Simulation summary

rhombohedral Sc4PdZnGa2 in R-3m, (11-20) slab, 9.3 Å film; HSE06; electronic density of states near the Fermi level (within about 0.2 eV) 0.557 states/eV per atom
Ti2Rh3Cu, slab model of the (10-10) surface, about 7 Å thick ({211} on the underlying cubic axes), with Mn for the outermost Cu; HSEsol; electronic density of states near the Fermi level (within about 0.2 eV) 0.422 states/eV per atom; spin polarization ratio near the Fermi energy 7.71 %; largest local spin magnetic moment μ_spin 4.417 μ_B
hexagonal Mg4Pt2GaGe in P-6m2, (11-20) slab, 10.9 Å film; GGA-PBEsol (remark: doubtful); electronic density of states near the Fermi level (within about 0.2 eV) 0.399 states/eV per atom
Ba3Ca in P-6m2, (11-20) surface, 6.3 Å film; HSE06 (remark: doubtful: a label or description may not fit the structure that was computed); electronic density of states near the Fermi level (within about 0.2 eV) 1.250 states/eV per atom
tetragonal YFe4Sn6 in I-42m, (001) slab, 14.1 Å film; HSE06; electronic density of states near the Fermi level (within about 0.2 eV) 0.321 states/eV per atom; spin polarization ratio near the Fermi energy -24.66 %; largest local spin magnetic moment μ_spin 3.020 μ_B
Fe3Al in I4/mmm, (100) surface, 8.0 Å film; GGA-PBEsol; electronic density of states near the Fermi level (within about 0.2 eV) 1.017 states/eV per atom; spin polarization ratio near the Fermi energy -36.93 %; largest local spin magnetic moment μ_spin 2.412 μ_B
Ti2MoAl3, slab model of the (100) surface, about 8 Å thick (on the ordered crystal's own axes), with Si for the outermost Al; GGA-PBEsol; electronic density of states near the Fermi level (within about 0.2 eV) 0.653 states/eV per atom
PtSi, (110) film, about 8 Å thick, with Al for the outermost Si; r²SCAN; electronic density of states near the Fermi level (within about 0.2 eV) 0.357 states/eV per atom
hexagonal ZrPdSn in P63/mmc, (11-20) slab, 9.3 Å film; r2SCAN+D3(BJ); electronic density of states near the Fermi level (within about 0.2 eV) 0.692 states/eV per atom
TaPtZn2 in P4mm, (110) surface, 4.0 Å film; r2SCAN+rVV10+SOC (remark: doubtful); electronic density of states near the Fermi level (within about 0.2 eV) 0.607 states/eV per atom
trigonal AuAg2In in P-3m1; r²SCAN; electronic density of states near the Fermi level (within about 0.2 eV) 0.283 states/eV per atom; average vF 10.99 10⁵ m/s
rhombohedral Y2PtTe in R-3m, (11-20) slab, 8.2 Å film; GGA-PBEsol; electronic density of states near the Fermi level (within about 0.2 eV) 0.507 states/eV per atom
LaPt2B2C in I4/mmm, (100) surface, 9.6 Å film; GGA-PBEsol; electronic density of states near the Fermi level (within about 0.2 eV) 0.402 states/eV per atom
monoclinic Ta3Mo in C2/m, (100) slab, 9.2 Å film; HSE06; electronic density of states near the Fermi level (within about 0.2 eV) 0.703 states/eV per atom
monoclinic PtTa2S6 in C2/m; r2SCAN+D3(BJ); electronic density of states near the Fermi level (within about 0.2 eV) 0.107 states/eV per atom
WCr2 in I4/mmm, (001) surface, 8.8 Å film; r²SCAN; electronic density of states near the Fermi level (within about 0.2 eV) 0.742 states/eV per atom; spin polarization ratio near the Fermi energy 49.41 %; largest local spin magnetic moment μ_spin 3.289 μ_B
rhombohedral Ta7Ir6 in R-3m, (10-11) slab, 13.4 Å film; r²SCAN; electronic density of states near the Fermi level (within about 0.2 eV) 0.912 states/eV per atom
tetragonal Ga2Sn2Bi in P4/mbm, (100) slab, 8.5 Å film; r²SCAN (remark: doubtful); electronic density of states near the Fermi level (within about 0.2 eV) 0.364 states/eV per atom
orthorhombic Co3Si in Pmmn, (100) slab, 4.0 Å film; HSE06; electronic density of states near the Fermi level (within about 0.2 eV) 0.166 states/eV per atom; spin polarization ratio near the Fermi energy 69.25 %; largest local spin magnetic moment μ_spin 2.109 μ_B
tetragonal Ti3MoCo2 in P4/mmm, (101) slab, 5.7 Å film; GGA-PBEsol; electronic density of states near the Fermi level (within about 0.2 eV) 1.208 states/eV per atom
monoclinic ZrMo3C2N2 in C2/m, (010) slab, 5.9 Å film; GGA-PBEsol; electronic density of states near the Fermi level (within about 0.2 eV) 0.538 states/eV per atom
orthorhombic Ti3MoPt in Cmcm, (110) slab, 8.5 Å film; r2SCAN+rVV10+SOC; electronic density of states near the Fermi level (within about 0.2 eV) 0.881 states/eV per atom
trigonal MgZrSb2 in P-3m1, (10-10) slab, 7.1 Å film; LDA; electronic density of states near the Fermi level (within about 0.2 eV) 0.394 states/eV per atom
orthorhombic SrZnGa2Sn in Imm2; HISS; electronic density of states near the Fermi level (within about 0.2 eV) 0.149 states/eV per atom